Computed values

formula; method; remark; distance to the nearest H atom (at its lowest site) [Å]; height above the clean surface's outermost atom (at its lowest site) [Å]; Bader charge (at its lowest site) [e]; magnitude of its Hirshfeld spin moment (at its lowest site) [μB]
one Ni adatom on H-terminated Ru(0001) with H in every fcc hollow; r2SCAN+rVV10; -; 1.75; 0.88; 0.28; 0.33
isolated Ge adatom on H-passivated Si(111) with one H per top-layer Si atom; r2SCAN+rVV10; it has partly or wholly broken a bond of the surface; 1.59; 0.64; 0.43; 0.00